Computed values

We ran PBE+D3(BJ) on a nanosheet of antimony(III) selenide [Pnma] (1L) and found that its cleavage energy is 0.5 J m-2.
When a nanosheet of zirconium nitride bromide [Pmmn] (3-layer stack) is calculated with DFT (LDA), the cleavage energy is 0.2 J m-2.
We ran PBE+D3(BJ) on a nanosheet of ZrSeTe [P3m1] (3-layer stack) and found that its cleavage energy is 0.5 J m-2.
We ran MACE-MPA-0+D3(BJ) (machine-learned potential) on a nanosheet of GaInSe$_2$ [Cm] (1L) and found that its cleavage energy is 0.3 J m-2.
We ran PBE+D3(BJ) on a nanosheet of BiSbSe$_2$Te [R$\bar{3}$m] (1L) and found that its cleavage energy is 0.4 J m-2.
When a nanosheet of TaNI [P3m1] (1L) is calculated with PBE+D3(BJ), the cleavage energy is 0.7 J m-2.
When a nanosheet of GaInS$_2$ [P6$_3$mc] (2-layer stack) is calculated with r2SCAN+D3(BJ), the cleavage energy is 0.3 J m-2.
When a nanosheet of AgP$_2$BiSe$_6$ [R$\bar{3}$] (1L) is calculated with PBE+D3(BJ), the cleavage energy is 0.4 J m-2.
When a nanosheet of Ta$_2$SSe$_3$ [Pm] (1L) is calculated with PBE+D3(BJ), the cleavage energy is 0.6 J m-2.
We ran r2SCAN+D3(BJ) on a nanosheet of Sb$_6$SSe$_4$Te$_4$ [Cm] (2-layer stack) and found that its cleavage energy is 0.3 J m-2.
When a nanosheet of HfSTe [P3m1] (3-layer stack) is calculated with DFT (LDA), the cleavage energy is 0.2 J m-2.
We ran r2SCAN+D3(BJ) on a nanosheet of GaInSeTe [R3m] (2-layer stack) and found that its cleavage energy is 0.3 J m-2.
When a nanosheet of Janus SnSSe [P3m1] (1L) is calculated with PBE+D3(BJ), the cleavage energy is 0.3 J m-2.
We ran MACE-MPA-0+D3(BJ) (machine-learned potential) on a nanosheet of GaInSSe [P6$_3$mc] (4-layer stack) and found that its cleavage energy is 0.3 J m-2.
We ran DFT (LDA) on a nanosheet of palladium thiophosphate [P$\bar{3}$m1] (2-layer stack) and found that its cleavage energy is 0.5 J m-2.
We ran PBE+D3(BJ) on a sheet of SnGeSe4 [P2/m] (4 layers) and found that its cleavage energy is 0.4 J m-2.